DFT results

Compound, Symmetry, System, Functional, Result
WC-type NbN, -, "+2.25% (0001) biaxial strain, out-of-plane dimension fixed", SevenNet-0 (machine-learned potential), lowest optical phonon at the zone centre (negative if imaginary) 459.6 cm⁻¹
Ti₃V₂CN₄, R3̄m, "+2.4% uniaxial deformation along [112̄0], cell otherwise fixed", GFN1-xTB (tight binding), "energy relative to the unstrained cell 6.619 meV/atom; uniaxial stress, positive in tension 8.878 GPa"